Calculated properties

Compound & Symmetry & System & Functional & Remark & Result & experiment \\
\hline
(112̄0) C1 Mo1 N1 Ta1 surface & P6̄m2, no. 187 & 4.4 Å thick & r2SCAN & - & specific surface energy 2.88 J/m² & - \\
(001) Cd2 I1 P3 surface & C2/c, no. 15 & 7.4 Å thick & PBEsol & doubtful: a missing or small moment may come from starting with too little spin, or none & EA 4.53 eV & - \\
Ga1 In1 Se2 & R3m, no. 160 & - & PET-OMat-S+D3(BJ) (machine-learned potential) & - & softest optical mode frequency at q = 0 (negative if unstable) 41.57 cm^-1 & - \\
Ag1 Cu2 Sn1 & Pmmn, no. 59 & - & PET-MAD-S 1.6 (machine-learned potential) & - & bulk elastic modulus 100 GPa & - \\
Ge3Si2C & Imm2 & Bi substituting for Ge (next to 2 C), 6.67% Bi & LDA & - & D(E) averaged from about 0.4 eV below to about 0.4 eV above E_F 0.119 states/eV per atom & - \\
Mg1 Te3 Zn2 & P4̄m2, no. 115 & neutral vacancy on the tellurium sublattice (VTe) (site 1 of 4), 24-atom cell, μ_i = μ_i(pure element) & PBEsol & - & defect formation enthalpy ΔH_f 2.85 eV & - \\
(001) orthorhombic PtSi surface & - & 12.0 Å thick & RPBE & - & work function Φ 4.63 eV & PtSi (Pnma): work function = 5.4 eV (approximate mid-value of reported values) \\
Cs1 I2 In1 & P3̄m1, no. 164 & - & PET-OMAD-S (machine-learned potential) & - & heat of formation -1.06 eV/atom & - \\
α-Al₂O₃ & - & - & PBEsol & - & calculated lowest direct bandgap 5.758 eV & band gap = 8.8 eV (α, direct) \\
rhombohedral GeSe & R3m & - & PET-OMAD-S (machine-learned potential) & - & second-order elastic constant C44 39.90 GPa; ν_VRH 0.234; polycrystalline P-wave velocity 3.620 km/s; polycrystalline shear wave velocity 2.134 km/s; elastic Debye temperature θ_D 251.2 K & - \\
Si5Ge4Sn & Imm2 & neutral Si-on-Sn antisite, 50-atom cell & HSE06@PBE & - & calculated maximum gap around the Fermi energy 0.669 eV; calculated HOMO-LUMO energy gap ΔE_HL 0.669 eV & - \\
Ge5 Si1 & P3m1, no. 156 & neutral vacancy on the silicon sublattice (VSi), supercell of 24 atoms, under germanium-rich conditions & r2SCAN & doubtful: it includes the strain energy of another functional's geometry & defect formation enthalpy ΔH_f 2.73 eV & - \\